Calculated properties

According to transition-state theory on r²SCAN+rVV10, the reaction HfCp(OMe)3 → Hf(C5H5)(OMe)2* + OMe* (HfCp(OMe)3 = (cyclopentadienyl)trimethoxohafnium) at a full inhibitor layer of acetylacetone (enol) (bound by Hacac → C5H7O2* + ½ H2; 2.7 per nm²), less one molecule per cell, on clean Cu(111) surface (surface cell area 1.48 nm², p = 10 Pa) (remark: not checked against measurements; a lower path may exist; the inhibitors move aside, over an unknown barrier; the product can fall back, so it assumes a further step that takes 1 s; with estimated vibrations) has a lg(r_net / s⁻¹) per site, competing pathways excluded, T = 150 °C of -12.2, a lg(r_net / s⁻¹) per site, competing pathways excluded, T = 250 °C of -13.0 and a lg(r_net / s⁻¹) per site, competing pathways excluded, T = 350 °C of -13.5.

At the transition-state theory on HSE06-D3(BJ)//r²SCAN+rVV10 level, the reaction C6H11O* + H2 → C6H12O + H* at a full inhibitor layer of 3-hexyne (bound by hexyne + H* → C6H11*; 2.7 per nm²) on amorphous WO3 with an OH density of 4.1 nm⁻², as a model of native W oxide (surface cell area 1.46 nm², p = 10 Pa) (remark: r2SCAN+rVV10 missed its lab check on layers' densities and losses; one patch of a glass that a learned potential made; the loss may only thin the layer) shows a lg(r_net / s⁻¹) per site, competing pathways excluded, T = 150 °C of -24.4, a lg(r_net / s⁻¹) per site, competing pathways excluded, T = 250 °C of -19.2, a lg(r_net / s⁻¹) per site, competing pathways excluded, T = 350 °C of -15.7 and a lg(r_net / s⁻¹) per site, competing pathways excluded, T = 450 °C of -13.2.

According to transition-state theory on HSE06-D3(BJ)//r²SCAN+rVV10, the reaction O-H* + Mn(iPr-amd)2 → O-Mn(iPr-amd)* + HiPr-amd (Mn(iPr-amd)2 = bis(N,N'-diisopropylacetamidinato)manganese) at a full inhibitor layer of (dimethylamino)trimethylsilane (bound by SiMe3(NMe2) + H* → SiC3H9* + C2H7N; 2.8 per nm²) on amorphous SiO2 with 4.1 OH/nm² (surface cell area 1.45 nm², p = 10 Pa) (remark: not checked against measurements; a higher saddle may lie on the way; one patch of a glass that a learned potential made; the slab has a lower form; with estimated vibrations) has a lg(r_net / s⁻¹) per site, competing pathways excluded, T = 150 °C of -34.9, a lg(r_net / s⁻¹) per site, competing pathways excluded, T = 250 °C of -29.6 and a lg(r_net / s⁻¹) per site, competing pathways excluded, T = 350 °C of -25.9.

At the transition-state theory on r²SCAN+rVV10 level, the reaction [C2H3O2]* + RuCpEt(CO)2 → [C2H3O2]Ru(C5H5)Et(CO)* + CO (RuCpEt(CO)2 = dicarbonyl(cyclopentadienyl)(ethyl)ruthenium) at a full inhibitor layer of acetic acid (bound by AcOH → C2H3O2* + ½ H2; 5.6 per nm²), less one molecule per cell, on pristine TiN(100) (surface cell area 1.78 nm², p = 10 Pa) (remark: not checked against measurements; from a constrained structure, not a true saddle; the final products' energy is unknown; with estimated vibrations) shows a lg(r_net / s⁻¹) per site, competing pathways excluded, T = 150 °C of -30.2, a lg(r_net / s⁻¹) per site, competing pathways excluded, T = 250 °C of -24.7 and a lg(r_net / s⁻¹) per site, competing pathways excluded, T = 350 °C of -21.0.

According to transition-state theory on r²SCAN+rVV10, the reaction [C6H5N]H* + Y(MeCp)3 → [C6H5N]Y(MeCp)2* + MeCpH (Y(MeCp)3 = tris(methylcyclopentadienyl)yttrium) at a full inhibitor layer of aniline (bound by aniline → C6H6N* + ½ H2; 2.7 per nm²) on bare W(110) (1.48 nm² cell, gas at 10 Pa) (remark: not checked against measurements; with estimated vibrations) has a lg(r_net / s⁻¹) per site, competing pathways excluded, T = 150 °C of -11.1, a lg(r_net / s⁻¹) per site, competing pathways excluded, T = 250 °C of -9.6 and a lg(r_net / s⁻¹) per site, competing pathways excluded, T = 350 °C of -8.5.

At the transition-state theory on r²SCAN+rVV10 level, the reaction Mo(PhEt)2 → Mo(PhEt)* + PhEt (Mo(PhEt)2 = bis(ethylbenzene)molybdenum) on Si(100)-(2×1), with one Cl on each dimer atom (1.18 nm² cell, gas at 10 Pa) (remark: this method missed its lab check on sticking probabilities; a lower path may exist; a structure isn't fully relaxed; an electron probably moves on adsorption; from a constrained structure, not a true saddle; its electronic state is in doubt; with estimated vibrations) shows a lg(r_net / s⁻¹) per site, competing pathways excluded, T = 150 °C of -18.1, a lg(r_net / s⁻¹) per site, competing pathways excluded, T = 250 °C of -15.3, a lg(r_net / s⁻¹) per site, competing pathways excluded, T = 350 °C of -13.3 and a lg(r_net / s⁻¹) per site, competing pathways excluded, T = 450 °C of -11.9.

According to transition-state theory on r²SCAN+rVV10, the reaction HfCp2Me2 → C12H15Hf* + H* (by C-H scission; HfCp2Me2 = bis(cyclopentadienyl)dimethylhafnium) at a full inhibitor layer of bis(dimethylamino)dimethylsilane (bound by SiMe2(NMe2)2 → SiC6H17N2* + ½ H2; 1.9 per nm²) on clean Ru(0001) surface (surface cell area 1.57 nm², p = 10 Pa) (remark: not checked against measurements; an unconfirmed saddle; assumes that the H is carried off; the inhibitors move aside, over an unknown barrier; with estimated vibrations) has a lg(r_net / s⁻¹) per site, competing pathways excluded, T = 150 °C of -8.6, a lg(r_net / s⁻¹) per site, competing pathways excluded, T = 250 °C of -7.6 and a lg(r_net / s⁻¹) per site, competing pathways excluded, T = 350 °C of -6.9.

According to transition-state theory on HSE06-D3(BJ)//r²SCAN+rVV10, the reaction O-H* + Hf(OiPr)4 → O-Hf(OiPr)3* + iPrOH (Hf(OiPr)4 = tetraisopropoxohafnium) at a full inhibitor layer of bis(dimethylamino)dimethylsilane (bound by SiMe2(NMe2)2 + H* → SiC4H12N* + C2H7N; 1.7 per nm²) on amorphous HfO2 with 6.7 OH/nm² (surface cell area 1.19 nm², p = 10 Pa) (remark: not checked against measurements; a surface atom is drawn up, over an unknown barrier; crowded by its periodic images; from a constrained structure, not a true saddle; one patch of a glass that a learned potential made; the top may be a constrained point on the way into the layer; with estimated vibrations) has a lg(r_net / s⁻¹) per site, competing pathways excluded, T = 150 °C of -8.3, a lg(r_net / s⁻¹) per site, competing pathways excluded, T = 250 °C of -7.6 and a lg(r_net / s⁻¹) per site, competing pathways excluded, T = 350 °C of -7.2.

At the transition-state theory on r²SCAN+rVV10 level, the reaction Ru(tmm)(CO)3 → Ru(tmm)(CO)2* + CO (Ru(tmm)(CO)3 = tricarbonyl(trimethylenemethane)ruthenium) at a full inhibitor layer of butylphosphonic acid (bound by BuPO3H2 + OH* → PC4H10O3* + H2O; 3.8 per nm²), less one molecule per cell, on disordered RuO2 layer on Ru(0001), with 3.8 OH per nm² (a model of ruthenium's native oxide) (1.57 nm² cell, gas at 10 Pa) (remark: not checked against measurements; from a constrained structure, not a true saddle; its electronic state is in doubt; one patch of a glass that a learned potential made; the final products' energy is unknown; the reference layer relaxed to a lower form; with estimated vibrations) shows a lg(r_net / s⁻¹) per site, competing pathways excluded, T = 150 °C of -36.6, a lg(r_net / s⁻¹) per site, competing pathways excluded, T = 250 °C of -29.8 and a lg(r_net / s⁻¹) per site, competing pathways excluded, T = 350 °C of -25.1.

At the transition-state theory on optB88-vdW//r²SCAN+rVV10 level, the reaction Hf(NEtMe)4 → Hf(NEtMe)3* + NEtMe* (Hf(NEtMe)4 = tetrakis(ethylmethylamido)hafnium) on clean tungsten-terminated WC(0001) (surface cell area 0.88 nm², p = 10 Pa) (remark: r2SCAN+rVV10 missed its lab check on sticking probabilities; a lower, reacted state exists; crowded by its periodic images; the product can fall back, so it assumes a further step that takes 1 s; with estimated vibrations) shows a lg(r_net / s⁻¹) per site, competing pathways excluded, T = 150 °C of -9.1, a lg(r_net / s⁻¹) per site, competing pathways excluded, T = 250 °C of -7.6, a lg(r_net / s⁻¹) per site, competing pathways excluded, T = 350 °C of -6.6 and a lg(r_net / s⁻¹) per site, competing pathways excluded, T = 450 °C of -5.8.

At the transition-state theory on ωB97M-V//r²SCAN+rVV10 level, the reaction SiMe2(NMe2)2 → SiMe2(NMe2)* + NMe2* (with one of the surface's OH pulled off it and onto the Si in the product's settled form, so that the unit has no bond to the surface; SiMe2(NMe2)2 = bis(dimethylamino)dimethylsilane) on amorphous Al2O3 with 7.2 OH/nm² (surface cell area 1.11 nm², p = 10 Pa) (remark: r2SCAN+rVV10 missed its lab check on sticking probabilities; a product has no bond to the surface, and might desorb; one patch of a glass that a learned potential made; other bonds change too; the product can fall back, so it assumes a further step that takes 1 s; the saddle covers only part of the step; the slab has a lower form; with estimated vibrations) shows a lg(r_net / s⁻¹) per site, competing pathways excluded, T = 150 °C of -9.5, a lg(r_net / s⁻¹) per site, competing pathways excluded, T = 250 °C of -8.6, a lg(r_net / s⁻¹) per site, competing pathways excluded, T = 350 °C of -8.1 and a lg(r_net / s⁻¹) per site, competing pathways excluded, T = 450 °C of -8.7.

According to transition-state theory on rev-vdW-DF2//r²SCAN+rVV10, the reaction C4H9S* + H2O → BuSH + OH* at a full inhibitor layer of butanethiol (bound by BuSH → C4H9S* + H*; 5.1 per nm²) on bare C54-TiSi2(001) (1.57 nm² cell, gas at 10 Pa) (remark: r2SCAN+rVV10 missed its lab check on layers' densities and losses; a higher saddle may lie on the way; the loss may only thin the layer; the slab has a lower form) has a lg(r_net / s⁻¹) per site, competing pathways excluded, T = 150 °C of -1.6, a lg(r_net / s⁻¹) per site, competing pathways excluded, T = 250 °C of -1.1, a lg(r_net / s⁻¹) per site, competing pathways excluded, T = 350 °C of -0.8 and a lg(r_net / s⁻¹) per site, competing pathways excluded, T = 450 °C of -0.6.